| Formula | Symmetry | Case | Method | Remark | Result | expt. |
|---|---|---|---|---|---|---|
| Mn2CrHf2N5 | R3m | - | r2SCAN+rVV10 | - | density 8.53 g/cm³; energy above competing phases 41 meV/atom; cohesive energy 6.07 eV/atom | - |
| BaCuAs | P6₃/mmc, no. 194 | - | DFT-PBEsol | - | energy of formation -0.8 eV per atom | - |
| Pb2TiTcO6 | Amm2 | double counting: following, kelvin: 600 | PBEsol+DMFT at 600 K, paramagnetic | - | paramagnet's gap by DMFT 0.8 eV; paramagnet's largest lasting local moment along one axis by DMFT 2.5 μB; largest instantaneous local moment along one axis by DMFT 2.74 μB | - |
| Ba₄S₃Cl₂ | C2/m, no. 12 | - | DFT-r2SCAN | - | density 3.55 g/cm³; energy above competing phases 73 meV/atom; cohesive energy 4.71 eV/atom | - |
| Li₂CeAs₂ | P3̄m1, no. 164 | - | DFT-PBEsol | - | energy to lift an f electron into the empty bands, in the Hubbard-I limit 1.1 eV | - |
| BaLaMnMoO₆ | R3, no. 146 | - | r2SCAN+U | - | energy of formation -2.8 eV per atom | - |
| HoAgSe₂ | R3m, no. 160 | - | DFT-HSE06 | 4f levels left out | calculated band gap 2.1 eV | - |
| YCu3S3 | R-3 | - | r2SCAN+D4 | - | density 5.17 g/cm³; energy above competing phases 4 meV/atom | YCu3S3 (trigonal, P-3): density 4.7 g/cm³ (pycnometric) |
| TiCl3 | C2/m | - | r2SCAN+rVV10 | - | density 2.76 g/cm³; energy above competing phases 32 meV/atom; cohesive energy 4.17 eV/atom | TiCl3 (phase not stated): cohesive energy 3.93 eV per atom (heats of formation); TiCl3 (α, R-3): density 2.66 g/cm³ (293 K, pycnometry) |
| Sc₃RhN | P4/nmm, no. 129 | - | DFT-r2SCAN | - | density 5.21 g/cm³; energy above competing phases 54 meV/atom; cohesive energy 5.72 eV/atom; states at Fermi level 0.40 per eV per atom | - |
| TlAuF₄ | I4/mcm, no. 140 | - | r2SCAN+rVV10 | - | calculated band gap 1.4 eV | - |
| Li6Mn3O2F8 | Pm | - | r2SCAN+U | - | largest atomic moment 4.11 μB; magnetisation 0.00 T; lead of parallel spins over the best other order -115 meV per magnetic atom | - |